Within r²SCAN, an O atom (bonded to 3 In and 1 Ga; 3.78 Å from the defect) at interstitial H (charge +1; as a hydroxyl; nearest metals Ga at 2.3 Å, Zn at 2.5 Å, Zn at 2.7 Å, In at 2.8 Å and In at 3.5 Å) in a-InGaZnO4 (cooling rate 270 K/ps) (remark: such values missed their lab check; a learned potential made the glass; includes a lasting rearrangement of the glass) is found to have a ¹⁷O C_Q of 2.59 MHz and a quadrupolar asymmetry of 0.76.